Computed values

With DFT (PBEsol), we obtain for a Li substitutional (Li(Ge)) (site 2 of 2) in 4H-germanium (with 12.5% lithium) a theoretical gap between filled and empty levels of 0.000 eV.

Calculations on F replacing O (F(O)) (site 4 of 4) in SrCaSn2O6 [Pmn2_1, orthorhombic] (1/24 substitution) with DFT (PBEsol) (remark: doubtful: the cell isn't fully relaxed) yield a substitution energy of -0.1 eV.

Calculations on BaZnGa [Pnma] with DFT (PBEsol) yield a bulk modulus of 37 GPa.

Calculations on Pd5NiGeSi2(010) [Amm2, orthorhombic] (11.3 Å slab) with MACE-MPA-0 (machine-learned potential) yield a surface energy of 1.4 J/m2.